rev-vdW-DF2 predicts that As substituting for one Si atom at a depth of 2.6 Å in Si-terminated RhSi(011) (MnP structure) (unit cell with b < a < c) has a signed vertical distance of As above the clean slab's top atoms of -2.49 angstrom, a deviation of the arsenic atom from the regular lattice position of 0.06 angstrom, a shortest d(As–Rh) of 2.42 angstrom, a shortest d(As–Si) of 2.74 angstrom, a QTAIM charge of As of 0.23 e and a largest atomic displacement in the host lattice of 0.19 angstrom.